gaseous LuF, name: lutetium monofluoride by PBE0-D3(BJ)//ωB97X-D3(BJ) (remark: not checked against measurements) => vertical ionisation energy (VIE) 7.09 eV, adiabatic IE 7.04 eV
gaseous BH2F, name: fluoroborane by PBE0-D3(BJ)//ωB97X-D3(BJ) => vertical ionisation energy (VIE) 12.43 eV, adiabatic IE 11.68 eV
gaseous WO2, name: tungsten dioxide by r2SCAN-D4//ωB97X-D3(BJ) (remark: not checked against measurements) => vertical ionisation energy (VIE) 8.73 eV, adiabatic IE 8.69 eV, electron affinity at the fixed neutral geometry 1.89 eV, adiabatic electron affinity (AEA) 2.10 eV, anion VDE 2.26 eV
gaseous Rh(allyl)(CO), name: (allyl)(carbonyl)rhodium by CCSD(T)//ωB97X-D3(BJ) (remark: not checked against measurements) => vertical ionisation energy (VIE) 7.69 eV, adiabatic IE 7.50 eV, electron affinity at the fixed neutral geometry 0.69 eV, adiabatic electron affinity (AEA) 0.94 eV, anion VDE 1.13 eV
gaseous LiBr, name: lithium bromide by r2SCAN-D4//ωB97X-D3(BJ) (remark: not checked against measurements) => vertical ionisation energy (VIE) 9.28 eV, adiabatic IE 9.02 eV, electron affinity at the fixed neutral geometry 0.64 eV, adiabatic electron affinity (AEA) 0.69 eV, anion VDE 0.72 eV
gaseous NS, name: nitrogen monosulfide by PBE0-D3(BJ)//ωB97X-D3(BJ) (remark: not checked against measurements) => vertical ionisation energy (VIE) 9.27 eV, adiabatic IE 9.15 eV, electron affinity at the fixed neutral geometry 1.19 eV, anion VDE 1.60 eV
gaseous GeMe3(NCO), name: (isocyanato)trimethylgermane by PBE0-D3(BJ)//ωB97X-D3(BJ) (remark: not checked against measurements) => vertical ionisation energy (VIE) 9.73 eV, adiabatic IE 9.31 eV
gaseous IrClBr2, name: dibromochloroiridium by B2GP-PLYP-D3(BJ)//ωB97X-D3(BJ) (remark: not checked against measurements) => vertical ionisation energy (VIE) 9.16 eV, electron affinity at the fixed neutral geometry 3.13 eV
gaseous SnH3(NCO), name: trihydrido(isocyanato)tin by B2GP-PLYP-D3(BJ)//ωB97X-D3(BJ) (remark: not checked against measurements) => vertical ionisation energy (VIE) 10.68 eV, adiabatic IE 10.20 eV, adiabatic electron affinity (AEA) 0.48 eV, anion VDE 2.30 eV
gaseous Si(CH2SiMe3)(OMe)3, name: trimethoxy(trimethylsilylmethyl)silane by B2GP-PLYP-D3(BJ)//ωB97X-D3(BJ) (remark: not checked against measurements) => vertical ionisation energy (VIE) 9.74 eV, adiabatic ionisation energy (cation relaxes to weakly associated fragments) 8.20 eV
gaseous Mo(NtBu)2Cl, name: bis(tert-butylimido)chloromolybdenum by ωB97M-V//ωB97X-D3(BJ) (remark: not checked against measurements) => vertical ionisation energy (VIE) 7.84 eV, adiabatic IE 7.39 eV, electron affinity at the fixed neutral geometry 1.55 eV, adiabatic electron affinity (AEA) 1.75 eV, anion VDE 1.76 eV
gaseous MoOCl3, name: trichlorooxomolybdenum by r2SCAN-D4//ωB97X-D3(BJ) (remark: not checked against measurements) => vertical ionisation energy (VIE) 8.67 eV, adiabatic IE 8.43 eV, electron affinity at the fixed neutral geometry 2.30 eV, adiabatic electron affinity (AEA) 2.81 eV, anion VDE 3.14 eV
gaseous VO(OH)2, name: dihydroxooxovanadium by r2SCAN-D4//ωB97X-D3(BJ) (remark: not checked against measurements) => vertical ionisation energy (VIE) 8.81 eV, adiabatic IE 8.54 eV, electron affinity at the fixed neutral geometry 0.64 eV, adiabatic electron affinity (AEA) 1.01 eV, anion VDE 1.55 eV
gaseous Hf(MeCp)2Me, name: methylbis(methylcyclopentadienyl)hafnium by r2SCAN-D4//ωB97X-D3(BJ) (remark: not checked against measurements) => vertical ionisation energy (VIE) 5.58 eV, adiabatic IE 5.53 eV, adiabatic electron affinity (AEA) 0.20 eV, anion VDE 0.26 eV
gaseous Rh(CO)(PMe3), name: carbonyl(trimethylphosphine)rhodium by B2GP-PLYP-D3(BJ)//ωB97X-D3(BJ) (remark: not checked against measurements) => vertical ionisation energy (VIE) 6.95 eV, adiabatic IE 6.12 eV, electron affinity at the fixed neutral geometry 1.12 eV, adiabatic electron affinity (AEA) 1.53 eV, anion VDE 2.12 eV
gaseous Hf(NH2)2(NMe2), name: diamido(dimethylamido)hafnium by CCSD(T)//ωB97X-D3(BJ) (remark: not checked against measurements) => vertical ionisation energy (VIE) 5.73 eV, adiabatic IE 5.64 eV, electron affinity at the fixed neutral geometry 0.28 eV, adiabatic electron affinity (AEA) 0.41 eV, anion VDE 0.61 eV
gaseous IrCl2(NH2), name: amidodichloroiridium by r2SCAN-D4//ωB97X-D3(BJ) (remark: not checked against measurements) => vertical ionisation energy (VIE) 8.28 eV, adiabatic IE 8.23 eV, electron affinity at the fixed neutral geometry 1.47 eV, adiabatic electron affinity (AEA) 2.19 eV, anion VDE 2.54 eV
gaseous Si(SiCl3)Cl, name: chloro(trichlorosilyl)silicon by PBE0-D3(BJ)//ωB97X-D3(BJ) => vertical ionisation energy (VIE) 8.82 eV, adiabatic IE 8.35 eV
gaseous HfOF2, name: difluorooxohafnium by r2SCAN-D4//ωB97X-D3(BJ) (remark: not checked against measurements) => vertical ionisation energy (VIE) 10.86 eV, adiabatic IE 10.11 eV, electron affinity at the fixed neutral geometry 1.94 eV, adiabatic electron affinity (AEA) 1.98 eV, anion VDE 2.11 eV
gaseous IrF5, name: iridium pentafluoride by B2GP-PLYP-D3(BJ)//ωB97X-D3(BJ) (remark: not checked against measurements; includes a large, rough spin-orbit shift) => vertical ionisation energy (VIE) 12.15 eV, adiabatic IE 11.95 eV
gaseous GaH(OH), name: hydrido(hydroxo)gallium by B2GP-PLYP-D3(BJ)//ωB97X-D3(BJ) (remark: not checked against measurements) => vertical ionisation energy (VIE) 8.26 eV, adiabatic IE 7.23 eV, electron affinity at the fixed neutral geometry 0.94 eV, adiabatic electron affinity (AEA) 1.33 eV, anion VDE 1.81 eV
gaseous As(NH2)2, name: diamidoarsenic by r2SCAN-D4//ωB97X-D3(BJ) (remark: not checked against measurements) => vertical ionisation energy (VIE) 6.99 eV, adiabatic IE 6.39 eV, adiabatic electron affinity (AEA) 0.50 eV, anion VDE 0.83 eV
gaseous IrH(CO), name: carbonylhydridoiridium by ωB97M-V//ωB97X-D3(BJ) (remark: not checked against measurements) => vertical ionisation energy (VIE) 8.19 eV, adiabatic IE 8.08 eV, electron affinity at the fixed neutral geometry 0.94 eV, anion VDE 2.59 eV
gaseous B(OEt)2, name: diethoxoboron by ωB97M-V//ωB97X-D3(BJ) (remark: not checked against measurements) => vertical ionisation energy (VIE) 7.65 eV, adiabatic IE 5.56 eV, electron affinity at the fixed neutral geometry 0.01 eV, adiabatic electron affinity (AEA) 0.58 eV, anion VDE 0.94 eV
gaseous MnO2Cl, name: chlorodioxomanganese by ωB97M-V//ωB97X-D3(BJ) (remark: not checked against measurements; the double hybrid and the other functionals disagree; a ground state's spin is unsure; spin-contaminated) => vertical ionisation energy (VIE) 11.41 eV, adiabatic IE 11.19 eV
gaseous IrCp(C2Me2)(CO), name: (2-butyne)(carbonyl)(cyclopentadienyl)iridium by ωB97M-V//ωB97X-D3(BJ) (remark: not checked against measurements) => vertical ionisation energy (VIE) 7.36 eV, adiabatic IE 6.78 eV, AEA (anion rearranges) 0.12 eV, vertical detachment energy of the isomerized anion 2.20 eV
gaseous BHMe2, name: dimethylborane by r2SCAN-D4//ωB97X-D3(BJ) (remark: this method's mean absolute error is over its lab check's limit) => vertical ionisation energy (VIE) 10.83 eV
gaseous GaHFCl, name: chlorofluorohydridogallium by B2GP-PLYP-D3(BJ)//ωB97X-D3(BJ) => vertical ionisation energy (VIE) 12.03 eV
gaseous MoCp2Cl2, name: dichlorobis(cyclopentadienyl)molybdenum by r2SCAN-D4//ωB97X-D3(BJ) (remark: not checked against measurements) => vertical ionisation energy (VIE) 6.70 eV, adiabatic IE 6.42 eV, electron affinity at the fixed neutral geometry 0.36 eV, adiabatic electron affinity (AEA) with the anion as a loose complex of fragments 1.56 eV, vertical detachment energy of the anion (weakly bound fragments) 3.06 eV
gaseous ScCl2(SH), name: dichloro(sulfanyl)scandium by r2SCAN-D4//ωB97X-D3(BJ) (remark: not checked against measurements) => vertical ionisation energy (VIE) 10.17 eV, adiabatic IE 9.47 eV, electron affinity at the fixed neutral geometry 1.45 eV, adiabatic electron affinity (AEA) 1.68 eV, anion VDE 1.90 eV
gaseous BCl3(NH3), name: amminetrichloroboron by ωB97M-V//ωB97X-D3(BJ) (remark: not checked against measurements) => vertical ionisation energy (VIE) 10.51 eV, adiabatic IE 10.02 eV
gaseous GaMe2(GeH3), name: (germyl)dimethylgallium by CCSD(T)//ωB97X-D3(BJ) (remark: not checked against measurements) => vertical ionisation energy (VIE) 9.14 eV, adiabatic IE 8.22 eV, adiabatic electron affinity (AEA) 0.47 eV, anion VDE 1.25 eV